Simulation summary

Calculations on the reaction BuCCH → C6H9* + H* (by C-H scission, with the H going to the surface's N; BuCCH = 1-hexyne) on bare TiN(100) (1.16 nm² cell) with r2SCAN+rVV10 (remark: not checked against measurements) yield a reaction energy from the separated reactants to the adsorbed products of -0.30 eV.
With r2SCAN, we obtain for polar orthorhombic (Pca21) ZrO2 with Gd on 6.25% of the cation sites, Ge on 3.12% of the cation sites and compensating vacancies on 1.56% of the O sites (stress-free, one quasi-random Zr29Gd2GeO63 cell, uniform polarization reversal with the polar and spacer layers swapping roles) (remark: not checked against measurements) an energy barrier for polarization reversal of 28.1 meV per formula unit, an energy difference between the reversed and initial states at fixed dopant positions of 22.6 meV per formula unit and a ½ΔP on switching, c-axis component of 43.1 μC/cm².
Calculations on a regular O atom near the interface of amorphous Al2O3 on amorphous InGaZn4O7 (3.7 Å into the amorphous InGaZn4O7 from interface 1, total charge +1, reaction: O-H → H on another O, sought towards the channel's middle) with r2SCAN (remark: one path at one site in one model; not checked against measurements) yield a reverse reaction barrier of 0.12 eV.
Calculations on SbHF2 → SbF2 + H (gas phase) with CCSD(T)//ωB97X-D3(BJ) (remark: not checked against measurements) yield a bond dissociation energy at 0 K of 2.72 eV.
With PBEsol on r2SCAN geometries, we obtain for Bi on Rh's site at the intrinsic stacking fault on (111) in Rh (Fm-3m) (remark: not checked against measurements) a segregation energy at the site closest to the fault plane (negative = bound) of -0.095 eV.
Calculations on the elementary step Ru(C2H5)Cl3* + * → RuCl3* + C2H5* on Ru(0001) with rev-vdW-DF2 (remark: this method puts whole depositions too far uphill) yield a ΔrE for separately adsorbed species of 0.24 eV.
With ωB97M-V//ωB97X-D3(BJ), we obtain for gaseous IrCp(CO)(NMe3) (name: carbonyl(cyclopentadienyl)(trimethylamine)iridium) a proportion of Ir 5d character in the extra electron's orbital at the fragmented anion geometry of 52 %, a proportion of C 2p character in the extra electron's orbital at the fragmented anion geometry of 37 %, a proportion of O 2p character in the extra electron's orbital at the fragmented anion geometry of 8 % and a square root of the mean-square radius of the fragmented anion's excess-electron orbital of 1.9 Å.
With ωB97X-D3(BJ), we obtain for the gas-phase ligand-exchange TS for SiF4 + Al(CH3)2Cl → SiClF3 + Al(CH3)2F (singlet pathway, elementary step 1 of 2) a magnitude of the imaginary wavenumber of 86 cm^-1 and a Hirshfeld fragment charge (first reactant) of -0.13 e.
With r2SCAN + transition-state theory with r2SCAN vibrations, we obtain for a vacancy on the palladium sublattice in palladium monosilicide (PdSi) (Pnma, No. 62) (remark: this method missed its lab check on diffusion in compounds; a lower path may exist) a log₁₀ of the defect's own diffusivity parallel to a (cm²/s, not multiplied by defect concentration) at 300 °C of -20.7.
Calculations on an O atom (bonded to 1 In, 1 Ga and 2 Zn at 1.87 to 2.27 Å) in amorphous In-Ga-Zn oxide (In:Ga:Zn = 1:1:2) (defect-free, quenched sample 1) with r2SCAN (remark: such values missed their lab check; a learned potential made the glass) yield a ¹⁷O quadrupole coupling C_Q (eQV_zz/h) of -2.43 MHz and a η (EFG) of 0.42.
With r2SCAN ΔSCF on r2SCAN+rVV10 geometries, we obtain for a Zn atom (in CH3Zn; bonded to C, and to 3 Ir of the surface) of reacted ZnMe2 (split into CH3Zn (on Ir) and CH3 (on Ir)) on pristine Ir(111) (θ = 0.98 nm⁻²) (remark: not checked against measurements; other products may be lower) a core-level Zn 2p3/2 binding-energy shift (relative to Zn bonded to 2 C in gaseous ZnMe2, after adding the adsorbate-free surface's work function) of -2.38 eV, an initial-state part of the Zn 2p3/2 shift (relative to Zn bonded to 2 C in gaseous ZnMe2, after adding the adsorbate-free surface's work function) of 0.78 eV and a final-state (screening) part of the Zn 2p3/2 shift (relative to Zn bonded to 2 C in gaseous ZnMe2, after adding the adsorbate-free surface's work function) of -3.16 eV.
With r2SCAN on HSE06 geometries, we obtain for a vacancy on the indium sublattice complexed with substitutional magnesium on the indium site in c-indium oxide (charge 0, spin 1, on the In site with 6 O at a mean 2.18 Å and the In site with 6 O at a mean 2.19 Å, about C1 symmetry, nucleus: Mg with 5 O at 2.00 to 2.16 Å, part of the defect, 2.84 Å from the atom with the most spin) (remark: the isotropic part lacks core polarization) an isotropic HFCC of magnesium-25 of 0.15 MHz and an axial component b of the ²⁵Mg hyperfine tensor (A∥ = A_iso + 2b) of -0.14 MHz.
With optB88-vdW//rev-vdW-DF2, we obtain for a SiCl3N(CH3)2 surface species on C54-TiSi2(131) with Si and Ti in the outermost layer (axis lengths a < b < c) (remark: the same calculation in rev-vdW-DF2 missed its lab check) an adsorption energy E_ads (negative = bound) of -1.31 eV and a formation energy with respect to gaseous CH4, NH3, SiH4, HCl and H2 of -2.53 eV.
Calculations on an interstitial N2 molecule in amorphous Ga-Zn oxide (Ga:Zn = 5:1) (at a site beside a void where it rests at charge 0 as an N2 molecule, with N bonded to no metal, and N bonded to no metal, Fermi level at the conduction band minimum, against N2 gas) with HISS (remark: a learned potential made the glass; not checked against measurements; without dispersion; one site in one model) yield a defect formation energy E^f[X^q] for q = 0 of 1.25 eV.
Calculations on the gas-phase dissociative electron attachment e⁻ + TeO(OH) → TeO⁻ + OH with CCSD(T)//ωB97X-D3(BJ) (remark: not checked against measurements) yield a minimum energy thermochemically required for the reaction at 0 K of 1.08 eV.
With HSE06, we obtain for a near-interface O vacancy with incorporated NH in model 2 of the a-SiO2/a-InGaZnO4 stack (1.2 Å deep in a-InGaZnO4, measured from interface 1) (remark: one site in one model; this method missed its lab check) an isotropic hyperfine coupling constant A_iso of the 14N nucleus with the most spin density, charge state +1 of 28.7 MHz.